First-principles data

1. HfInS2 (space group P6_3/mmc, no. 194): rev-vdW-DF2 (remark: the magnetic order is undecided) largest atomic moment 0.06 μB, magnetisation 0.02 T, size of the spin polarisation at Fermi level 5 %
2. V2Ga4O11 (space group P2_1/c, no. 14): r²SCAN electronic permittivity 3.80, lowest optical vibration at Γ -45 cm⁻¹, highest vibration at Γ, with the longitudinal shift 1037 cm⁻¹
3. LaLi3Sb2 (space group P-3m1, no. 164): r²SCAN formation energy -1.03 eV/atom
4. LaTlSe2 (space group Fd-3m, no. 227): r2SCAN+rVV10 theoretical band gap 1.69 eV
5. cadmium gallate (space group Fd-3m, no. 227), temperature: 300: Boltzmann equation in PET-MAD, on a structure that the potential relaxed and DFT didn't mean lattice thermal conductivity at 300 K by the Boltzmann equation in a learned potential 10.27 W/(m K), lattice thermal conductivity in its best direction at 300 K by the Boltzmann equation in a learned potential 10.27 W/(m K), lattice thermal conductivity in its worst direction at 300 K by the Boltzmann equation in a learned potential 10.27 W/(m K), ratio of the best direction's lattice thermal conductivity to the worst's at 300 K by the Boltzmann equation in a learned potential 1.00, mean lattice thermal conductivity with one isotope of each element at 300 K by the Boltzmann equation in a learned potential 10.38 W/(m K), mean width of the phonons, as a share of their frequency, at 300 K by the Boltzmann equation in a learned potential 2.10 %
6. LuYGaSbO7 (space group C2/c): HSE theoretical least direct gap 4.99 eV
7. cubic double perovskite barium magnesium tungstate: r²SCAN formation energy -3.01 eV/atom
8. Cu6YSi2 (space group P4/mmm, no. 123): r²SCAN theoretical band gap 0.00 eV
9. SnGeS2 (space group P21), (001) surface: r2SCAN+rVV10 surface energy 0.36 J/m2
10. InLiSi (space group F-43m, no. 216): r2SCAN+rVV10 volume 20.0 Å³/atom
11. RbTlCu2Ge2S6 (space group P4cc), temperature: 300: Boltzmann equation in r2SCAN mean width of the phonons, as a share of their frequency, in r2SCAN at 300 K 4.7 %, share of the lattice thermal conductivity that is tunnelling between modes in r2SCAN at 300 K 45 %
12. Hf3OS5 (space group P2_1/m, no. 11), carriers: electrons: HSE least vertical distance from the electrons' band to the next, near its edge, in HSE06, up to 5 eV 0.00 eV, limited density-of-states mass of the electrons in HSE06 1.21 mₑ
13. sulfur (space group R-3, no. 148), (3-1-21) slab: r2SCAN+rVV10 surface energy 0.18 J/m2
14. V4SrO9 (space group P4/n, no. 85): r2SCAN+U (remark: the magnetic order is undecided) net magnetic moment 0.00 μB/atom
15. AgNaSiS3 (space group Cc, no. 9), gap: HSE06, wavelength: 193, period: 100, width: 30, height: 150: Meep, on r2SCAN with the gap of HSE06 wire-grid extinction ratio at 193 nm 40.9 dB, wire-grid transmittance at 193 nm 27 %
16. Cd2CN2S (space group P-4m2, no. 115): HSE theoretical band gap 2.65 eV
17. YSiO (space group R-3m), temperature: 300: Boltzmann equation in PET-MAD, on a structure that the potential relaxed and DFT didn't mean lattice thermal conductivity at 300 K by the Boltzmann equation in a learned potential 14.26 W/(m K), lattice thermal conductivity in its best direction at 300 K by the Boltzmann equation in a learned potential 17.27 W/(m K), lattice thermal conductivity in its worst direction at 300 K by the Boltzmann equation in a learned potential 8.23 W/(m K), ratio of the best direction's lattice thermal conductivity to the worst's at 300 K by the Boltzmann equation in a learned potential 2.10, mean lattice thermal conductivity with one isotope of each element at 300 K by the Boltzmann equation in a learned potential 14.38 W/(m K), mean width of the phonons, as a share of their frequency, at 300 K by the Boltzmann equation in a learned potential 0.99 %
18. Ba3O2Te (space group Pmmn, no. 59): r2SCAN+rVV10 formation energy -2.54 eV/atom
19. BiPbAu (space group P4/nmm, no. 129): optB86b-vdW net magnetic moment 0.00 μB/atom
20. tetragonal indium monotelluride (space group I4/mcm, no. 140): Boltzmann transport at a constant relaxation time (r2SCAN's bands fitted to HSE06's, with spin-orbit coupling) complexity factor with 10²⁰ holes per cm³ at 300 K 1.2
21. Sr6HoSc(BO3)6 (space group R-3): r²SCAN formation energy -3.20 eV/atom
22. Al5Mg6CsTe14 (space group P1, no. 1): r2SCAN, static, by perturbation theory static d for like polarisations in the best direction 21.10 pm/V, powder's static d 14.07 pm/V
23. YInO2 (space group R3m): r²SCAN net magnetic moment 0.00 μB/atom
24. SnTi3Ba2O9 (space group Pmm2, no. 25): r²SCAN net magnetic moment 0.00 μB/atom
25. ScSbO4 (space group I-4m2, no. 119), (1 0 0) slab: r²SCAN ionization energy 6.96 eV
26. NbScB2 (space group Amm2, no. 38): GGA-PBEsol volume 11.9 Å³/atom
27. Zr3B4S (space group P-6m2, no. 187): r²SCAN formation energy -1.23 eV/atom
28. NaGaTe2 (space group Cmc21): r2SCAN, for one domain at 0 K size of the longitudinal piezoelectric coefficient d along c 17.8 pC/N
29. Ti2MgN3 (space group C2/m, no. 12), double counting: following, bands: r2scan, kelvin: 600, wavelength: 5000: r2SCAN+DMFT at 600 K with no U on the anions, paramagnetic, from the conductivity under 0.5 eV plasma energy of the conductivity under 0.5 eV by DMFT 4.25 eV
30. GaBa4Sb3O12 (space group I4_1/amd, no. 141): r2SCAN+rVV10 static permittivity behind the polarons 29.0, mean energy of the longitudinal polar phonons 56 meV
31. Sn3PbGe2Te6 (space group P3m1, no. 156): r2SCAN+rVV10 volume 30.6 Å³/atom
32. Bi8Sn2CuCo9Zr10 (space group P-4, no. 81): r²SCAN volume 19.7 Å³/atom